Simulation summary

Q: What does r2SCAN meta-GGA give for Ti2Fe3Si in P63/mmc?
A: The mean Bader charge on titanium atoms is 1.32 e, the mean Bader charge on iron atoms is -0.59 e and the mean Bader charge on silicon atoms is -0.85 e.

Task: estimate the r2SCAN+U result for MnHP2O7 in P2_1/c.
Answer: mean Bader charge on manganese atoms 1.97 e, mean Bader charge on hydrogen atoms 0.68 e, mean Bader charge on phosphorus atoms 3.90 e and mean Bader charge on oxygen atoms -1.49 e

Task: estimate the r2SCAN meta-GGA result for EuPdGe in P2_1/c.
Answer: mean Bader charge on europium atoms 1.33 e, mean Bader charge on palladium atoms -0.85 e and mean Bader charge on germanium atoms -0.49 e

Q: What does r2SCAN meta-GGA give for Cu4MnS4 in I-42m?
A: The mean Bader charge on copper atoms is 0.57 e, the mean Bader charge on manganese atoms is 1.10 e and the mean Bader charge on sulfur atoms is -0.85 e.

Q: What does r2SCAN+rVV10 give for TlYbInTe3 in Cmcm?
A: The mean Bader charge on thallium atoms is 0.50 e, the mean Bader charge on ytterbium atoms is 1.48 e, the mean Bader charge on indium atoms is 0.67 e and the mean Bader charge on tellurium atoms is -0.88 e.

Task: estimate the r2SCAN meta-GGA result for HfNb3Mo2 in P4/mmm.
Answer: mean Bader charge on hafnium atoms 0.61 e, mean Bader charge on niobium atoms 0.22 e and mean Bader charge on molybdenum atoms -0.63 e

Task: estimate the r2SCAN+rVV10 result for BiIn3S4 in Cc.
Answer: mean Bader charge on bismuth atoms 0.49 e, mean Bader charge on indium atoms 1.10 e and mean Bader charge on sulfur atoms -0.95 e

Task: estimate the r2SCAN+U result for NiAmAtO6 in P312.
Answer: mean Bader charge on nickel atoms 1.37 e, mean Bader charge on americium atoms 2.49 e, mean Bader charge on astatine atoms 2.83 e and mean Bader charge on oxygen atoms -1.11 e